HfNb2MoO6 (space group R3, no. 146)
functional: PET-OMat-S (machine-learned potential)
remark: doubtful: it relaxed to a cell whose proportions differ from the given one's by over 8%
shear modulus (Hill average): 24.56 GPa
Young's modulus (Hill average): 70.42 GPa
elastic constant C11: 190.6 GPa
elastic constant C12: 159.5 GPa
elastic constant C13: 174.2 GPa
elastic constant C33: 208.5 GPa

Na2PbCdCl6 (space group R3), +1.5% uniaxial strain along [1-100]
functional: SevenNet-l3i5 (machine-learned potential)
volume: 27.9 Å³/atom

ordered Ga0.25Al0.75Bi (space group P-4m2, no. 115), with the lattice vectors of GaAl3Sb4
functional: sX-LDA
remark: doubtful: the gap is so narrow that the bands may be crossed or inverted
calculated band gap: 0.07 eV

Sr2Mn2OTe2F2 (space group I4/mmm, no. 139), -1.5% strain along the [110] axis, no transverse cell relaxation
functional: DFT (PBEsol)
lowest optical phonon at the zone centre (negative if imaginary): 65.80 cm⁻¹

MgZn2Se2Te (space group Imm2, no. 44)
functional: DFT (PBEsol)
remark: without LO-TO splitting
top optical phonon: 279 cm-1

W2IrPt (space group Cmmm, no. 65)
functional: DFT (PBEsol)
remark: doubtful
mean Fermi velocity: 4.775 10⁵ m/s

TiVCo2Bi2 (space group P-4m2), on the lattice of TiVCo2Sb2
functional: PET-OMat-S (machine-learned potential)
remark: without LO-TO splitting
top optical phonon: 273 cm-1

In4GaP3Sb2 (space group R3m, no. 160), pressurized to 4 GPa
functional: DFT (PBEsol)
remark: without LO-TO splitting
top optical phonon: 338 cm-1

PbFCl-type GdOCl
functional: HSE06 hybrid DFT
calculated band gap: 2.88 eV

CsO2Cl (space group Cmcm, no. 63)
functional: r2SCAN meta-GGA
calculated band gap: 2.85 eV

half-Heusler DyPtSb
functional: HSE06 hybrid DFT
calculated band gap: 0.00 eV

Cu2InGaSe4 (space group I-4, no. 82)
functional: DFT (PBEsol)
remark: without LO-TO splitting
top optical phonon: 231 cm-1